Calculated properties

Ge, complex of substitutional Sn and substitutional Si, at the measured lattice, charge 0, atom: Ge with 3 Ge at 2.44 Å and 1 Sn at 2.58 Å, 2.6 Å from the defect
functional: PBEsol ΔSCF on r2SCAN geometries
remark: such values missed their lab check; one k-point can split like atoms by about 0.3 eV
Ge 2p core-level shift (CLS) referenced to the ideal bulk crystal: -0.09 eV